Simulation summary

At the DFT (PBE) level, ordered Mg₀.₂₅Cd₀.₇₅Se₀.₅Te₀.₅ in P3m1 shows a hole effective mass mh* harmonically averaged over directions of 0.210 m0, a VRH shear modulus G of 13.67 GPa, a Young's modulus E in the Hill approximation of 36.73 GPa, a C11 of 58.36 GPa and a C12 of 31.70 GPa.
At the optB88-vdW level, Bi3SbSeTe5 in Cm (remark: doubtful: the gap is so narrow that the bands may be inverted) shows a hole effective mass mh* harmonically averaged over directions of 0.070 m0.
According to r2SCAN meta-GGA, Li₃InCo₂O₆ in C2/m (remark: doubtful) has a hole effective mass mh* harmonically averaged over directions of 3.946 m0.
At the DFT (PBEsol) level, ordered CdAl₁.₅Ga₀.₅S₄ in C2 (remark: doubtful) shows a hole effective mass mh* harmonically averaged over directions of 0.661 m0.
At the PBE+D4 level, Bi3SbS4Br4 in Pm shows a hole effective mass mh* harmonically averaged over directions of 0.941 m0.
At the rev-vdW-DF2 level, ordered GeS₀.₂₅Se₀.₇₅ in Pmc2₁ shows a hole effective mass mh* harmonically averaged over directions of 0.371 m0.
According to DFT (PBE), Y3Sc2InN6 in Cm has a hole effective mass mh* harmonically averaged over directions of 0.398 m0.
At the rev-vdW-DF2 level, a freestanding sheet of 1T-HfSe₂ (1 layer) shows a hole effective mass mh* harmonically averaged over directions of 0.177 m0.
At the rev-vdW-DF2 level, Ge4SSeTe2 in Pm shows a hole effective mass mh* harmonically averaged over directions of 0.391 m0.
According to optB86b-vdW, ordered GeS₀.₅Se₀.₅ in P2₁/m has a hole effective mass mh* harmonically averaged over directions of 0.407 m0.
At the PBEsol+D3(BJ) level, ordered Ga₀.₂Al₀.₈P in Imm2 shows a hole effective mass mh* harmonically averaged over directions of 0.315 m0.
According to r²SCAN+D3(BJ), a freestanding sheet of ordered HfSnS₁.₅Se₂.₅ in Cm (1 layer) has a hole effective mass mh* harmonically averaged over directions of 0.344 m0.
At the PBE+D3(BJ) level, AlF3 in Pm-3m (remark: doubtful) shows a hole effective mass mh* harmonically averaged over directions of 2.739 m0.
At the DFT-LDA level, a freestanding sheet of Hf₃SSe₅ in R3 (2 layers) shows a hole effective mass mh* harmonically averaged over directions of 0.181 m0.
According to DFT (PBEsol), Sc2FeCoO6 in R3 (remark: doubtful) has a hole effective mass mh* harmonically averaged over directions of 3.323 m0.
According to PBE+D3(BJ), Sb2Se2S in Pnma has a hole effective mass mh* harmonically averaged over directions of 0.505 m0 and a mixing enthalpy with respect to Pnma Sb₂Se₃ and Pnma Sb₂S₃ of 7.958 meV per atom.
At the r²SCAN+D4 level, ordered In₀.₅Ga₀.₅Se in P-3m1 shows a hole effective mass mh* harmonically averaged over directions of 0.221 m0.
According to DFT (PBE), CsTlSnF₆ in P3m1 (remark: doubtful) has a hole effective mass mh* harmonically averaged over directions of 3.124 m0.
At the RPBE level, ordered Cd₀.₅Mg₀.₂₅Zn₀.₂₅Te in P-42m shows a hole effective mass mh* harmonically averaged over directions of 0.236 m0 and a mixing enthalpy with respect to P-4m2 CdZnTe₂ and P-4m2 CdMgTe₂ of 2.341 meV per atom.
At the PBE+D3(BJ) level, a freestanding sheet of CdI2-type MgI₂ (2 layers) shows a hole effective mass mh* harmonically averaged over directions of 0.662 m0.
According to PBEsol+D3, Mg2CdZnO4 in P3m1 has a hole effective mass mh* harmonically averaged over directions of 0.925 m0.
At the DFT (PBEsol) level, ordered In₀.₄Ga₀.₄Al₀.₂P₀.₂As₀.₈ in Cm shows a hole effective mass mh* harmonically averaged over directions of 0.302 m0 and a mixing enthalpy with respect to Imm2 Ga₄AlPAs₄ and Imm2 In₄AlPAs₄ of 8.258 meV per atom.
According to r2SCAN meta-GGA, a sheet of Sn3S2Se4 in C2/m (2 layers) has a hole effective mass mh* harmonically averaged over directions of 0.361 m0.
At the GLLB-SC level, a freestanding sheet of ZrNBr in Pmmn (2 layers) shows a hole effective mass mh* harmonically averaged over directions of 0.584 m0.
According to DFT (PBEsol), In₄AlGaP₂As₄ in P1 has a hole effective mass mh* harmonically averaged over directions of 0.072 m0, a VRH shear modulus G of 32.80 GPa, a Young's modulus E in the Hill approximation of 84.09 GPa, a highest zone-center phonon frequency of the computed cell of 406.7 cm^-1 and a mixing enthalpy with respect to Cm In₂GaPAs₂ and Cm In₂AlPAs₂ of 0.417 meV per atom.
At the r2SCAN meta-GGA level, InGaAl₄P₆ in C222 shows a hole effective mass mh* harmonically averaged over directions of 0.319 m0.
At the r²SCAN+D3(BJ)-ATM level, Al7InGa2P10 in Pm shows a hole effective mass mh* harmonically averaged over directions of 0.391 m0.
According to rev-vdW-DF2, ordered MoS₀.₂₅Se₁.₇₅ in Cm has a hole effective mass mh* harmonically averaged over directions of 0.954 m0.
At the DFT (PBEsol) level, WSSe in P-3m1 shows a hole effective mass mh* harmonically averaged over directions of 0.721 m0.
According to r²SCAN+D3(BJ), GeSeS in I2₁2₁2₁ (remark: doubtful) has a hole effective mass mh* harmonically averaged over directions of 0.525 m0.
At the r²SCAN+D3(BJ) level, ordered In₀.₆Al₀.₄As₀.₈Sb₀.₁P₀.₁ in P1 shows a hole effective mass mh* harmonically averaged over directions of 0.168 m0.
At the PBE+D3(BJ) level, ordered Hf₀.₅Zr₀.₅Cl₄ in P2 (remark: doubtful) shows a hole effective mass mh* harmonically averaged over directions of 2.027 m0.